Calculated properties

Crystal  Case  Method  Remark  Result
non-crystalline Si3N4 with 4.3 F and 4.3 NH terminations per nm²  F atom (in F5W; bonded to W; one of 5 alike) of reacted WF6 (split into F5W (on N) and F (on Si)), 0.86 nm⁻² coverage  r2SCAN ΔSCF on r2SCAN+rVV10 geometries  not checked against measurements; one small patch, and a learned potential made the glass; the surface is metastable, as it has a lower form; other products may be lower; less sure, as electrons probably drifted into a level that the hole pulls down  F 1s XPS chemical shift referenced to the F atom bonded to W in the free WF6 molecule -2.69 eV; electronic relaxation part of the fluorine 1s XPS shift, referenced to F attached to W in WF6 vapour -1.38 eV
the second intermediate in the aqueous cleavage of the Si-P bond of SiH2(OH)-PH2 (a cluster model of phosphorus-doped silicon) by NH2O⁻  3 further explicit waters, etchant at 1 mol/L, associative path; at this point: with the bond broken and a new group on the center  ωB97M-V/SMD//B3LYP-D4  -  IAO charge on the central Si atom 1.36 e; q_IAO(leaving P) -0.68 e
H_i in a-In-Si-O (In:Si = 14:1)  in charge state -1, with hydrogen bound to three indium atoms (1.87, 1.98, 2.04 Å) and 2.31 Å from the nearest oxygen  r2SCAN  a learned potential made the glass; this method's wavenumbers just missed their lab check  ω_max of H (harmonic) 1516 1/cm; QB(H) -0.48 e
gas-phase oxidative addition Ru(acac)2(CO) + HI → RuH(acac)2I(CO)  acac: acetylacetonate  ωB97X-D3(BJ)  -  molar entropy of the transition structure for elementary step 1 of 2 on the singlet PES relative to the separated reactants (298 K, 1 bar) -136.6 J/(mol K); zero-point energy contribution to the transition-state enthalpy relative to the separated reactants (singlet pathway, step 1 of 2) 1.9 kJ mol⁻¹
indium zinc oxide (amorphous, 1 In per 3 Zn)  O atom (bonded to 2 In and 1 Zn; 2.57 Å from the defect) at interstitial H (charge -1; as H on metal; nearest metals Zn at 1.7 Å, In at 1.9 Å, Zn at 2.2 Å, In at 2.5 Å and Zn at 2.9 Å)  LAK on r2SCAN geometries  such values missed their lab check; a learned potential made the glass; usually not the lowest form at this charge  ¹⁷O quadrupolar coupling constant C_Q -3.18 MHz
Ge on Si's site near the interface of SiO2 on Si0.75Ge0.25(110) strained to Si  within a-SiO2, 1.1 Å beyond interface 1, first shell of 4 O  TASK  one site in one model; shallow levels aren't counted  lowest-energy charge state over the entire Si0.75Ge0.25 bandgap 0.00 e
amorphous 1:3:2 indium-gallium-zinc oxide  Zn atom (bonded to 5 O; 3.68 Å from the defect) at an O vacancy holding one H (charge +1; as H on metal; the missing O was bonded to 2 In, 1 Ga and 1 Zn; nearest metals In at 2.0 Å, Zn at 2.1 Å, In at 2.4 Å, Ga at 3.0 Å and Ga at 3.3 Å)  r2SCAN  not checked against measurements; a learned potential made the glass; without the cell's charged background, about 0.2 eV higher per unit of positive charge; with the core hole its sign may differ  Zn 1s binding energy shift in the initial-state approximation, relative to the Zn mean in the pristine film 0.20 eV; defect-induced initial-state shift in the Zn 1s binding energy of the same atom 0.05 eV
reconstructed amorphous Al2O3 with F  one impact of a neutral 50 eV Ar atom, 0° incidence, targeted 0.1 Å from the highest atom, which is F, passing 0.07 Å from F 1.3 Å over the top and 0.98 Å from Al level with the top, 0 K slab  RPBE on r2SCAN geometries  not checked against measurements; one trajectory, not a mean; a learned potential made the glass  net impact-induced energy change after slab relaxation, counting departed species at rest and taking the unimpacted slab plus free projectile as zero 0.84 eV
Pca2_1 Hf0.5Zr0.5O2(111) ferroelectric capacitor with Ir(111) electrodes under short-circuit boundary conditions  6 cation planes thick, ordered alloy, fcc Ir strained to fit the film, abrupt single-domain model, polarization counted from cubic fluorite, with 1/2 O removed for each outermost cation at its top interface  TASK on r2SCAN+rVV10 geometries  not checked against measurements  difference in average electron barrier height of the two interfaces (polarization up minus down) -0.11 eV
aqueous [Cu(C6H8N3O2)(H2O)]  trigonal planar, singlet, ligand bound by 1 amine N and 1 ring N, protonated at ring N; ligand, in any protonation state: L-histidinate  B3LYP-D4/C-PCM with 12 explicit outer waters  -  average Cu–N(ring) bond length 2.031 Å; dav(Cu–N_amine) 2.055 Å; average Cu–O distance to the coordinated water molecules 2.026 Å; nHB donated to outer-shell waters 3; number of hydrogen bonds accepted from outer-sphere water molecules 5
reaction Hf(N(CH3)2)2* + H* → Hf(N(CH3)2)* + HN(CH3)2* on Hf/N-terminated HfN(100)  -  harmonic transition-state theory on RPBE//rev-vdW-DF2  the saddle is only one stage's, and another may be higher; a much lower path may exist; DFT didn't follow the whole path  log10 of the forward rate coefficient in s⁻¹ per surface site at 200 °C, for unit coverages of the reactants -13.1; log10 of the forward rate coefficient in s⁻¹ per surface site at 300 °C, for unit coverages of the reactants -8.5; log10 of the forward rate coefficient in s⁻¹ per surface site at 400 °C, for unit coverages of the reactants -5.2; log10 of the backward rate constant in site⁻¹ s⁻¹ at 300 °C and unit coverages 7.0
a-SiO2 terminated by OH at an areal density of 4.1 nm⁻²  band of the Si-O stretch of OH bonded to Si (mixed with the bend of OH bonded to Si; motion of the slab's own bonds; the higher in wavenumber of 2 such; one mode per cell) at the reacting site before the step O-SiHCl2* + H2O → O-SiHCl(OH)* + HCl (earlier: SiHCl3 binds at O-H and loses Cl as HCl), 1.5 nm² surface cell  PBEsol  not checked against measurements; one small patch, and a learned potential made the glass; rough, from few k-points  per-cell infrared absorption intensity summed over x and y in the surface plane 39 km/mol
vacant Ga site near the interface of an amorphous Al2O3 overlayer on amorphous InGaZnO4  within non-crystalline InGaZnO4, 2.2 Å from interface no. 1  HSE06  one site in one model; shallow levels aren't counted; includes a wider rearrangement of the stack  stable charge state at the a-InGaZnO4 VBM 3 e; stable charge state with the Fermi level at the conduction band minimum of a-InGaZnO4 -3 e
Nb solute at the Mo(110)∥BLG coincidence-lattice interface  1 solute per 1.12 nm², 16:22 surface-cell coincidence, twist 6.2°, graphene strain -0.1% and -2.6%  r2SCAN+rVV10  not checked against measurements; an idealized interface, with no sites tried inside the graphene  lowest segregation energy, referenced to a substitutional site in bulk Mo (negative values favour segregation) -0.59 eV
indium gallium oxide (amorphous, 1 In per 5 Ga)  O atom (bonded to 3 Ga; 2.98 Å from the defect) at an O vacancy (charge 0; the missing O was bonded to 1 In and 2 Ga; nearest metals Ga at 1.5 Å, Ga at 1.7 Å, In at 2.2 Å, Ga at 3.5 Å and Ga at 3.6 Å)  LAK on r2SCAN geometries  such values missed their lab check; a learned potential made the glass; the sign means little, as η is near 1  ¹⁷O quadrupolar coupling constant C_Q -4.25 MHz
Si3H8* → SiH3SiH2* + SiH3* on Si-terminated NbSi2(10-12) with 7.8 CH3 nm⁻² preadsorbed  supercell area of 1.53 nm²  optB88-vdW//rev-vdW-DF2  the same calculation in rev-vdW-DF2 missed its lab check on clean surfaces' barriers; the saddle has no imaginary mode on a rigid slab; the surface itself rearranges; the layer rearranges into a higher form than its reference, and a lower one may exist; may include a further rebuilding of the surface; further bonds break past the saddle  apparent activation energy relative to the gas-phase reactant 0.83 eV